* the aqueous cleavage of the Ge-H bond of Ge(SiH3)F2-H (a cluster model of SiGe) by water, 3 further explicit waters, in pure water, associative path: ωB97M-V/C-PCM//B3LYP-D4 (remark: this method missed its lab check; ωB97M-V's barriers for Ge and SiGe are far above those from measured etch rates) ΔG‡(25 °C, largest rise from reactants or any earlier minimum) 118.7 kJ/mol, log10 of the Eyring rate constant per bond (s⁻¹) in pure water at 25 °C -8.0
* aqueous cleavage of the Si-O bond of Si(OH)2-O in the ring Si(OH)2O(SiH2O)3 (a cluster model of SiO2) by HF, 1 M etchant, 3 more waters treated explicitly, associative channel: ωB97M-V/SMD//B3LYP-D4 (remark: this method missed its lab check) ΔG‡(25 °C, largest rise from reactants or any earlier minimum) 55.4 kJ/mol, log₁₀(k_TST/s⁻¹) per bond (25 °C, [etchant] = 1 M) 3.1, per-bond log_10(k_TST/L mol⁻¹ s⁻¹) at 25 °C in the dilute limit 3.1
* Si–Br cleavage through HF-assisted water attack on SiH3-Br in aqueous solution, explicit solvation by 3 further H2O, 1 mol dm⁻³ etchant, associative mechanism as an alternative to the lowest route found: ωB97M-V/C-PCM//B3LYP-D4 (remark: this method missed its lab check) ΔG‡(25 °C, largest rise from reactants or any earlier minimum) 43.5 kJ/mol
* water attack on cluster-modeled SiO2 (Si(OSiH3)(OH)F-OSiH3) with Si-O bond rupture in aqueous solution, alternative associative route rather than the lowest found, in neat water with 3 additional explicit waters: ωB97M-V/SMD//B3LYP-D4 (remark: this method missed its lab check) ΔG‡(25 °C, largest rise from reactants or any earlier minimum) 64.5 kJ/mol
* oxidation in water of the germanium–hydrogen bond of Ge(GeH3)3-H, a cluster representing germanium, by H2O2, extra explicit H2O: 3, etchant: 1 mol/L, mechanism: one-step oxidation: PBE0-D3(BJ)/SMD//B3LYP-D4 (remark: this method missed its lab check; B3LYP-D4 and ωB97M-V disagree, so the saddle may be misplaced; ωB97M-V's barriers for Ge and SiGe are far above those from measured etch rates) ΔG‡(25 °C, largest rise from reactants or any earlier minimum) 116.6 kJ/mol, log₁₀(k_TST/s⁻¹) per bond (25 °C, [etchant] = 1 M) -7.6
* the aqueous cleavage of the Si-O bond of SiF3-OAs(OH)2 (a cluster model of arsenic-doped oxide) by OH⁻, 3 further explicit waters, etchant at 1 mol/L, associative path: PBE0-D3(BJ)/SMD//B3LYP-D4 (remark: this method missed its lab check) ΔG‡(25 °C, largest rise from reactants or any earlier minimum) 60.6 kJ/mol, log₁₀(k_TST/s⁻¹) per bond (25 °C, [etchant] = 1 M) 2.2
* the aqueous cleavage of the Si-O bond of Si(CH3)(OH)2-OH (a cluster model of a low-k organosilicate) by H3PO4, 3 further explicit waters, etchant at 1 mol/L, associative path: ωB97M-V/SMD//B3LYP-D4 (remark: this method missed its lab check) ΔG‡(25 °C, largest rise from reactants or any earlier minimum) 75.0 kJ/mol, log₁₀(k_TST/s⁻¹) per bond (25 °C, [etchant] = 1 M) -0.3, per-bond log_10(k_TST/L mol⁻¹ s⁻¹) at 25 °C in the dilute limit -0.3
* hydrolytic cleavage by H3O⁺(aq) of the Si–N bond in Si(OSiH3)(NH2)2-NHSiH3 (a molecular model of SiO_xN_y), 1 M etchant, 3 more waters treated explicitly, associative channel: PBE0-D3(BJ)/SMD//B3LYP-D4 (remark: this method missed its lab check; probably overstates the barrier, as another protonated group would leave first; ωB97M-V's Si-N barriers are far below those from measured etch rates) ΔG‡(25 °C, largest rise from reactants or any earlier minimum) 43.7 kJ/mol, log₁₀(k_TST/s⁻¹) per bond (25 °C, [etchant] = 1 M) 5.1